* Ba$_2$MnAuTe$_2$F$_3$ (#164): r²SCAN+rVV10 volume per atom 25.3 Å^3/atom
* NiAuSn$_2$Bi$_4$ (#143): r²SCAN+rVV10 D$_{calc}$ 9.81 g cm⁻³, signed distance to the hull of all other phases (positive above) 65 meV atom⁻¹, cohesive energy (E$_{coh}$) 3.27 eV atom⁻¹, electronic DOS g(E$_F$) 0.31 per eV per atom